Calculated properties

MgCa3N [No. 194] | DFT-PBEsol | resistivity at 300 K of a square wire 8 nm wide: 42.4 μΩ cm
RhRu3B6 [No. 187] | DFT-r2SCAN | net magnetic moment: 0.00 μB/atom
LiAsTe2 [No. 9] | DFT-r2SCAN | mean electron effective mass: 0.33 m_e
ZrPt2Zn [Fm-3m] | r²SCAN, for the best-conducting or the mean polarisation (remark: above a zero of ε1 at 2.18 eV that is too damped to count) | energy of the lowest plasmon for the best-conducting or the mean polarisation: 13.38 eV
gamma-TiH [No. 131] | DFT-r2SCAN | logarithmic mean energy of the phonons that couple: 21.8 meV | product of λ and the phonons' mean square energy in r2SCAN: 314 meV²
NiMoP2 [No. 194] | DFT-PBEsol | volume: 13.1 Å³/atom
TcMgB4 [No. 71] | DFT-r2SCAN | energy above competing phases: 46 meV/atom
Hf3Mo3SiSb2 [P-62m] | DFT-r2SCAN | volume: 18.3 Å³/atom
FeCoLa2O6 [No. 12] | r²SCAN+U | volume: 11.6 Å³/atom
GaPtMg2 [No. 216] | DFT-r2SCAN | formation energy: -0.53 eV/atom
AlOCl [No. 59] | r²SCAN+D4 | net magnetic moment: 0.00 μB/atom
NaCl-type TlBr | rev-vdW-DF2 | formation energy: -0.85 eV/atom; vs measured: TlBr (Pm-3m): formation enthalpy = -41.9 kcal/mol (298 K)
scheelite-type TcKO4 | DFT-r2SCAN | density: 3.31 g/cm³ | energy above competing phases: -157 meV/atom | cohesive energy: 4.93 eV/atom
HfMgB4 [No. 191] | r²SCAN, for the best-conducting or the mean polarisation (remark: above a zero of ε1 at 1.50 eV that is too damped to count) | energy of the lowest plasmon for the best-conducting or the mean polarisation: 20.17 eV
GaZn2SbN4 [No. 82] | DFT-r2SCAN | density: 6.29 g/cm³ | energy above competing phases: 33 meV/atom | cohesive energy: 3.58 eV/atom
SbSeBr [No. 62] | HSE06+D3 | net magnetic moment: 0.00 μB/atom